DFT results

HSE run on AlB2N3 (Imm2) finished: calculated min. direct gap = 4.757 eV
HSE run on OsSrNa2O6 (Fm-3m) finished: calculated min. direct gap = 2.033 eV
CAM-B3LYP run on InGa3P4 (R3m) finished: calculated min. direct gap = 4.448 eV
HSE run on LuLaSi2O7 (C2) finished: calculated min. direct gap = 6.444 eV